triclinic GeHf3 (#1), neutral Hf_{i} defect, periodic cell with 32 atoms by DFT-r2SCAN -> electronic DOS in a window of about ±0.4 eV centered on the Fermi energy 0.680 states/eV per atom
monoclinic In4S2Se3 (#12), Sb_{Se} defect (5-fold site), with 16.7% antimony by DFT-r2SCAN -> lattice parameter a 13.48 Å, b lattice parameter 4.003 Å, c lattice constant 10.02 Å, average distance from the dopant site to its 5 nearest neighbors 2.915 Å, atomic volume change ΔΩ/Ω0 1.922 %
orthorhombic BaCu2Te2(0 1 0) surface (#62), 8.8 Å thick layer by r²SCAN+D4 -> valence band maximum below the vacuum level 3.86 eV
tetragonal C4MoTa4(1 0 0) surface (#87), 10.4 Å thick layer by DFT-HSE06 (remark: doubtful: it includes the strain energy of another functional's geometry) -> surface formation energy 2.87 J/m2
orthorhombic CaCuO4Pt (#74) by LDA+U -> maximum local spin moment 0.610 μ_B
ScPtZn (P-62m) by DFT-HSE06 -> theoretical band gap Eg 0.00 eV
RhPt3 (I4/mmm), (100) surface, 3.9 Å film by DFT-PBEsol -> work function 5.74 eV
trigonal BFe6Ga2 (#157), neutral V_{Fe} defect (9-fold site), periodic cell with 27 atoms by HISS -> electronic DOS in a window of about ±0.4 eV centered on the Fermi energy 0.164 states/eV per atom, spin polarization ratio near the Fermi energy -26.02 %, total magnetization of the cell 44.84 μ_B, maximum local spin moment 2.978 μ_B
Ge9C (Imm2), (100) surface, 7.7 Å film by WC -> valence band maximum below the vacuum level 4.50 eV
Zn2CrAl3O8 (R-3m), neutral Cr-on-Zn antisite, 28-atom cell, from the pure elements by DFT-r2SCAN -> E_f 1.14 eV
Y5GaGe3 (Cm) by DFT-HSE06 -> electronic DOS in a window of about ±0.4 eV centered on the Fermi energy 0.548 states/eV per atom, ΔE_mix vs. C2/m Y5Ga4 and C2/m Y5Ge4 -18.08 meV/atom
monoclinic HfO4V(0 0 1) surface (#14), 9.7 Å thick layer by DFT-HSE06 -> maximum local spin moment 0.817 μ_B